Within r²SCAN, Mg$_{2}$ZnS$_{3}$ (P3m1, #156) is found to have an energy of formation of -1.42 eV/atom.
TaMo4S6Se4 (P3m1) was studied in vdW-DF-cx (remark: doubtful: it includes the strain energy of another functional's geometry), where its energy of formation equals -0.76 eV/atom.
AlTi$_{3}$Te$_{6}$ (R$\bar{3}$, #148) was studied in PET-OMat-S (machine-learned potential), where its energy of formation equals -0.60 eV/atom.
TlPtF3 (Pm-3m) was studied in GGA-PBEsol, where its energy of formation equals -1.10 eV/atom.
Within GGA-PBEsol, NdCo2Cd (Pmma) is found to have an energy of formation of -0.14 eV/atom.
Within vdW-DF3-opt1, TiTe$_{2}$ (P6$_{3}$/mmc, #194) is found to have an energy of formation of -0.60 eV/atom. In experiments on TiTe2 (P-3m1), the formation enthalpy is -50.9 kcal/mol.
Within r²SCAN, La$_{4}$Ba$_{3}$O$_{9}$ (R3, #146) (remark: doubtful: it includes the strain energy of another functional's geometry) is found to have an energy of formation of -3.36 eV/atom.
GaAl$_{2}$Zn$_{3}$Ir$_{6}$ (Cmmm, #65) was studied in PET-OMat-S (machine-learned potential), where its energy of formation equals -0.50 eV/atom.
Within r²SCAN+rVV10, Nb3Mo3GaGe (R3) is found to have an energy of formation of -0.30 eV/atom.
Within r²SCAN, Cu$_{4}$Co$_{4}$TaTi$_{3}$ (Pmm2, #25) (remark: doubtful: it includes the strain energy of another functional's geometry) is found to have an energy of formation of 0.02 eV/atom.
AuPdTaMg (P4mm, #99) was studied in r²SCAN+rVV10 (remark: doubtful: it includes the strain energy of another functional's geometry), where its energy of formation equals -0.36 eV/atom.
AuAg2Sn4 (C2/m) was studied in GGA-PBEsol, where its energy of formation equals -0.09 eV/atom.